crystal; symmetry; system; method; remark; result
PtZn₇; No. 225; -; SCAN; -; density of states within about 0.2 eV of the Fermi energy 0.220 states/eV per atom
NbW₃Mo; No. 42; at 2 GPa; PBEsol; -; density of states within about 0.2 eV of the Fermi energy 0.446 states/eV per atom
VTaCS₂; No. 156; -; HSE06+D3(BJ); -; "density of states within about 0.2 eV of the Fermi energy 0.229 states/eV per atom; isotropic shear modulus μ (Hill approximation) 70.89 GPa; VRH Young's modulus 172.2 GPa; C11 324.4 GPa; C12 70.57 GPa; C13 26.64 GPa"
Mg4Pt3Zn; P4/mmm; -; PBEsol; -; density of states within about 0.2 eV of the Fermi energy 0.278 states/eV per atom
W₂MoCo₃; No. 25; -; vdW-DF3-opt1; -; density of states within about 0.2 eV of the Fermi energy 1.148 states/eV per atom
6R-TaSe₂; No. 160; uniaxial strain ε = -1% along [11-20]; r²SCAN+D3(BJ); -; "density of states within about 0.2 eV of the Fermi energy 0.595 states/eV per atom; E_strain 1.020 meV atom⁻¹; σ (uniaxial, tension positive) -1.515 GPa"
SrMgZn₂In₂; No. 164; -; MS1; -; density of states within about 0.2 eV of the Fermi energy 0.395 states/eV per atom
CaRuAs; No. 129; lattice parameters set to BaRuAs values; BEEF-vdW; -; density of states within about 0.2 eV of the Fermi energy 0.655 states/eV per atom
Sn₂PtSe₆; No. 12; (001) biaxial strain, ε = -1%; rev-vdW-DF2; -; "density of states within about 0.2 eV of the Fermi energy 0.044 states/eV per atom; E_strain 1.144 meV atom⁻¹; mean biaxial stress (tension positive) -0.731 GPa"
V2MoO6; P-31m; -; HSE03; -; "density of states within about 0.2 eV of the Fermi energy 0.068 states/eV per atom; spin polarisation near the Fermi level 100 %; maximum atom-resolved spin moment 1.562 Bohr magnetons"
Ca₂Pt₂GaSn₃; No. 8; at 0.5 GPa; r²SCAN+SOC; -; density of states within about 0.2 eV of the Fermi energy 0.293 states/eV per atom
Ti₂MoPd; No. 123; -; r²SCAN; -; "density of states within about 0.2 eV of the Fermi energy 0.643 states/eV per atom; average Fermi velocity 3.559 10⁵ m/s; isotropic shear modulus μ (Hill approximation) 47.82 GPa; VRH Young's modulus 131.4 GPa; C13 111.2 GPa; C33 281.7 GPa"
A15 V₃Rh; -; -; SCAN; doubtful; density of states within about 0.2 eV of the Fermi energy 0.643 states/eV per atom
InS; Fm-3m; at 1.5 GPa; LDA; -; "density of states within about 0.2 eV of the Fermi energy 0.463 states/eV per atom; average Fermi velocity 8.305 10⁵ m/s"
ordered CdSe₀.₅Te₀.₅; No. 59; -; WC; -; density of states within about 0.2 eV of the Fermi energy 0.346 states/eV per atom
Mg5Y; P4/mmm; -; WC; -; density of states within about 0.2 eV of the Fermi energy 0.555 states/eV per atom
MgAu₂Ga; No. 225; -; PBEsol; -; "density of states within about 0.2 eV of the Fermi energy 0.282 states/eV per atom; average Fermi velocity 11.20 10⁵ m/s"
In2CaGe; Fm-3m; -; PBEsol; -; "density of states within about 0.2 eV of the Fermi energy 0.338 states/eV per atom; average Fermi velocity 9.716 10⁵ m/s"
TaRu₂; No. 181; at 6 GPa; TPSS; -; density of states within about 0.2 eV of the Fermi energy 1.181 states/eV per atom
Cr₂Ru₃Sn; No. 123; -; PBEsol; -; "density of states within about 0.2 eV of the Fermi energy 1.112 states/eV per atom; spin polarisation near the Fermi level 34.85 %; maximum atom-resolved spin moment 1.387 Bohr magnetons; magnetocrystalline anisotropy energy (MAE, easy axis positive) 0.056 meV atom⁻¹; MAE density (easy axis if positive) 0.642 MJ/m³; M_orb for the most magnetic atomic species 0.019 Bohr magnetons"
Na₅CuN₂; No. 139; -; mBEEF; -; density of states within about 0.2 eV of the Fermi energy 0.307 states/eV per atom
Mn₃Fe₂Ni₂; No. 44; at 15 GPa; HSE06; -; "density of states within about 0.2 eV of the Fermi energy 0.261 states/eV per atom; spin polarisation near the Fermi level -30.62 %; maximum atom-resolved spin moment 3.607 Bohr magnetons"
PtAg₃; No. 221; -; r²SCAN; -; "density of states within about 0.2 eV of the Fermi energy 0.254 states/eV per atom; average Fermi velocity 9.449 10⁵ m/s; isotropic shear modulus μ (Hill approximation) 38.73 GPa; VRH Young's modulus 106.1 GPa; energy relative to the I4/mmm phase -5.84 meV atom⁻¹; polycrystalline Poisson's ratio ν (Hill average) 0.370"
Nb₈Fe; No. 139; -; AM05; -; density of states within about 0.2 eV of the Fermi energy 0.988 states/eV per atom
Ag; Im-3m; -; LDA; -; "density of states within about 0.2 eV of the Fermi energy 0.270 states/eV per atom; average Fermi velocity 13.99 10⁵ m/s"
T′-La2CuO4; I4/mmm; +2.4% shear strain between [100] and [001]; r²SCAN; -; "density of states within about 0.2 eV of the Fermi energy 0.107 states/eV per atom; E_strain 1.210 meV atom⁻¹; shearing stress 1.123 GPa"
La₃Cu₂; No. 139; -; HSE06; -; density of states within about 0.2 eV of the Fermi energy 0.928 states/eV per atom
TiTa₂SnC₄; No. 160; -; r²SCAN; -; density of states within about 0.2 eV of the Fermi energy 0.143 states/eV per atom
D019 MoIr₃; -; uniaxial strain ε = +1.5% along [1-100]; r²SCAN-L; -; "density of states within about 0.2 eV of the Fermi energy 0.655 states/eV per atom; E_strain 4.600 meV atom⁻¹; σ (uniaxial, tension positive) 7.011 GPa"
V₄RhPt; No. 216; (001) biaxial strain, ε = +1.2%; MS-B86bl; -; density of states within about 0.2 eV of the Fermi energy 0.833 states/eV per atom
LaYNi₂Ge₄; No. 38; (001) biaxial strain, ε = -0.75%; PBEsol; -; "density of states within about 0.2 eV of the Fermi energy 0.438 states/eV per atom; E_strain 0.990 meV atom⁻¹; mean biaxial stress (tension positive) -1.097 GPa"
V₂MoTiN₄; No. 187; lattice parameters set to V₂MoCrN₄ values; WC; -; density of states within about 0.2 eV of the Fermi energy 0.539 states/eV per atom